First-principles data

According to DFT-PBEsol, Au6Y4SiGe (Fmm2) has an average DOS within approximately ±0.4 eV of the Fermi level of 0.478 states/eV per atom.
At the DFT-PBEsol level, a Ge-for-Mo substitution (site 1 of 2) in delta-molybdenum mononitride (P63mc) (sublattice concentration 1/16) shows an average DOS within approximately ±0.4 eV of the Fermi level of 0.485 states/eV per atom.
According to DFT-r2SCAN, ZnCu3Ca2 (P63/mmc) has an average DOS within approximately ±0.4 eV of the Fermi level of 0.520 states/eV per atom.
At the DFT-HSE06 level, Al2Cu8Pt3Co (Pm) shows an average DOS within approximately ±0.4 eV of the Fermi level of 0.276 states/eV per atom, a spin polarization ratio near the Fermi energy of -6.91 % and a highest spin moment of any atom of 2.462 μB.
According to TM, a W-for-Nb substitution in A15 RhNb3 (4.17% W doping) has an average DOS within approximately ±0.4 eV of the Fermi level of 0.924 states/eV per atom.
At the r2SCAN+SOC level, Ti substituting for Ta in TaRhSi (Pnma) (1 in 8) (remark: doubtful: the average over energy may be far from the value at the Fermi level itself, and can even change the other way) shows an average DOS within approximately ±0.4 eV of the Fermi level of 0.379 states/eV per atom.
At the DFT-PBEsol level, a neutral Al vacancy defect (site 1 of 4) in Al8LaMg3 (P3) (36-atom simulation cell) shows an average DOS within approximately ±0.4 eV of the Fermi level of 0.452 states/eV per atom.
According to DFT-r2SCAN, a Ga-for-Al substitution in AlAuLu (P31m) (sublattice concentration 1/9) has an average DOS within approximately ±0.4 eV of the Fermi level of 0.451 states/eV per atom.